| crystal | space group | case | theory | remark | result |
|---|---|---|---|---|---|
| Ga4As3Bi | Pmm2 | at 4 GPa | PBEsol | - | density of states within about 0.2 eV of the Fermi level 0.014 states/eV per atom |
| BaSr2Ti3O9 | P-3m1 | +0.5% biaxial strain in the (0001) plane | SevenNet-0 (machine-learned potential) | - | energy relative to the unstrained cell 0.651 meV/atom; mean in-plane stress, positive in tension 1.646 GPa |
| tetragonal HgMg2SeTe2 | I-4m2 | - | PBEsol+D3(BJ) | - | mean electron mass 0.10 m_e |
| CdPbSe2 | P3m1 | on the lattice of CdHgSe2 | optB88-vdW | - | density of states within about 0.2 eV of the Fermi level 0.025 states/eV per atom |
| ZrCu | Pm-3m | - | CHGNet 0.3.0 (machine-learned potential) | - | volume 17.6 Å³/atom |
| tetragonal PbS2 | I4/mcm | -1% biaxial strain in the (100) plane | PBE | - | volume 24.4 Å³/atom |
| orthorhombic ordered ZnTe0.5S0.25Se0.25 | Amm2 | at 2 GPa | PBEsol | - | calculated band gap 0.89 eV |
| AgYS2 | R-3m | - | revPBE | - | calculated smallest direct gap 2.293 eV |
| ordered SnSe0.5S1.5 | - | 2D sheet, +1.5% biaxial strain in its plane | revPBE | - | ionization energy 6.56 eV |
| cubic ordered InSb0.75P0.25 | P-43m | - | PBEsol | - | density 5.527 g/cm³; mean distance to the nearest neighbour 2.682 Å; lattice constant a 6.358 Å; mean distance from the In site to its 4 nearest neighbours 2.756 Å |
| Ta2CN | P-6m2 | +2.4% uniaxial strain along [0001], other dimensions held | PBE | without LO-TO splitting | top optical phonon 620 cm-1 |
| AsI3 | R-3 | at 1 GPa | PBE0 | - | calculated smallest direct gap 3.303 eV |
| PtPdAuCd | P2/m | +1.5% biaxial strain in the (001) plane | PBEsol | - | lattice constant a 4.915 Å; lattice constant b 2.931 Å; lattice constant c 4.838 Å; density 15.42 g/cm³; mean distance to the nearest neighbour 2.821 Å; shortest distance from Au to its first shell of neighbours 2.821 Å |
| hexagonal SnZnTe2 | P-6m2 | - | r²SCAN+rVV10+SOC | - | hole mass (harmonic mean over directions) 0.627 m_e |
| rhombohedral GdSmCo17 | R3m | - | PBE+U | - | volume 12.8 Å³/atom |
| PtS2 | - | 2D sheet | HSE06@PBE | - | ionization energy 7.01 eV |